{"compound": "Cs₂KCrBr₆", "space_group": "P2₁/c, #14", "method": "DFT (PBE)", "crystal density [g cm⁻³]": 3.72, "decomposition energy ΔEd (compound minus competing phases) [meV atom⁻¹]": 24, "cohesive energy [eV per atom]": 2.88}
{"compound": "YTiGe", "space_group": "P4/nmm, #129", "method": "DFT (r2SCAN)", "max. atomic moment [μB]": 0.75, "μ_0M_s [T]": 0.09, "absolute spin polarisation at the Fermi level [%]": 35, "E(lowest non-FM order) − E(FM) [meV per magnetic atom]": 38}
{"compound": "BaIn₂Te₄", "space_group": "P4/nbm, #125", "method": "DFT (r2SCAN)", "net spin moment [μB per atom]": 0.00}
{"compound": "BI₃", "space_group": "P6₃/mmc, #194", "method": "HSE06+D3", "E_form [eV per atom]": 0.05, "lab value": "BI3 (P63/m): formation enthalpy -37 kJ/mol"}
{"compound": "Ba₂PbWO₆", "space_group": "R3̄, #148", "method": "hybrid DFT (HSE06)", "atomic volume [Å3/atom]": 16.1}
{"compound": "Gd₂Ni₁₇", "space_group": "R3̄m, #166", "method": "DFT (r2SCAN)", "G-modulus [GPa]": 85, "modulus of elasticity [GPa]": 220}
{"compound": "Ta₃Co₃B₂P", "space_group": "P6̄2m, #189", "method": "DFT (r2SCAN)", "max. atomic moment [μB]": 0.63, "μ_0M_s [T]": 0.21, "absolute spin polarisation at the Fermi level [%]": 35, "E(lowest non-FM order) − E(FM) [meV per magnetic atom]": 6}
{"compound": "CaV2O5", "space_group": "Cmcm", "method": "r²SCAN+U+rVV10", "atomic volume [Å3/atom]": 14.3}